DFT results

[DFT (r2SCAN)] SiB4As3(100) (P-43m): surface energy = 1.70 J/m^2
[r2SCAN+rVV10] ZrSnO3(0001) (R-3): surface energy = 0.12 J/m^2
[r2SCAN+rVV10] SiTe4(001) (P-4): surface energy = 0.16 J/m^2
[DFT (r2SCAN)] Si4C3(332) (I2_13) (remark: may be polar): surface energy = 2.27 J/m^2
[DFT (r2SCAN)] ScCo2In(100) (Fm-3m): surface energy = 1.80 J/m^2
[r2SCAN+U] InCr(BO3)2(01-12) (R-3): surface energy = 1.23 J/m^2
[r2SCAN+rVV10] Y15Bi4Mg5AsSe15(100) (Pmm2): surface energy = 0.63 J/m^2
[DFT (r2SCAN)] CdBe5Se6(116) (P-4m2): surface energy = 0.45 J/m^2
[r2SCAN+rVV10] InGaGeAs2(100) (Imm2): surface energy = 0.82 J/m^2
[r2SCAN+rVV10] LiAgTe6(1-12) (P1): surface energy = 0.37 J/m^2
[DFT (r2SCAN)] LuWB4(041) (Pbam): surface energy = 2.48 J/m^2
[r2SCAN+rVV10] Sc3In3Te4I4(01-15) (R3m): surface energy = 0.24 J/m^2